First-principles data

DD-r2SCANH with spin-orbit coupling gives Rb2In2Te6O16 [P-1, no. 2] (r2SCAN-optimized structure) a theoretical smallest direct gap of 5.63 eV.
DD-r2SCANH gives D-type Er2S3 (r2SCAN-optimized structure) (remark: 4f levels left out) a theoretical smallest direct gap of 2.75 eV. When it is measured, the band gap is 2.58 eV (monoclinic, single crystal).